Compound, Symmetry, Case, Method, Remark, Electrical resistivity at 300 K [μΩ·cm]
WNb, Fd-3m, on the lattice of TaNb, DFT (r2SCAN), -, 9.6
ordered Sn0.25Si0.75, "Cmcm, orthorhombic", -, DFT-PBEsol, -, 85.4
LiZr3, Pmmn, -, DFT-PBEsol, doubtful, 115.2
CaZrP, "P4/nmm, tetragonal", -, DFT-PBEsol, -, 20.3